Computed values

HSE06 predicts that Ge substituting for Al (site 1 of 7) in MoAl4 (Cm) (1 in 24) has an energy of substitution of 0.2 eV.

r2SCAN predicts that neutral Zn on the Ag site (Zn_{Ag}) (site 4 of 4) in Ag9GaZn2 (P4/mmm) (24-atom simulation cell) has a density of states within about 0.4 eV of the Fermi energy of 0.275 states/eV per atom.

LDA gives ZrTiS2Se2 (C2/m) a density of states within about 0.4 eV of the Fermi energy of 0.347 states/eV per atom.

PBEsol predicts that a substitutional Cu impurity at the Ir site (Cu_{Ir}) (site 2 of 2) in Ir4MnV3 (Cmmm) (1/16 substitution) (remark: doubtful) has a density of states within about 0.4 eV of the Fermi energy of 0.920 states/eV per atom, a spin polarisation near the Fermi level of 0.20 %, a total magnetization of the cell of 2.09 μ_B and a highest spin moment of any atom of 1.753 μ_B.

PBEsol predicts that a neutral missing W atom (v_{W}) (next to 4 Ta and 4 W) in Ta2W3 (R-3m) (35-atom simulation cell, Ta-rich chemical potentials) has a formation energy E_f of 4.2 eV.

r²SCAN+rVV10 predicts that the (10-11) Pd4Rh surface (R-3m) (slab thickness = 9.4 Å) has a workfunction of 5.0 eV.

r2SCAN gives a film with its surfaces parallel to the (101) planes of Au5Co (slab thickness ca. 11 Å, Miller indices {331} in the underlying cubic lattice, Ag substitution at the outermost Au positions) a net magnetic moment μ of 0.3 μB per atom.

N12 predicts that neutral Cl on the Ge site (Cl_{Ge}) in Cl2GeY2 (R-3m) (35-atom simulation cell) has a calculated largest Eg near the Fermi energy of 0.336 eV and a calculated E_LUMO − E_HOMO of 0.000 eV.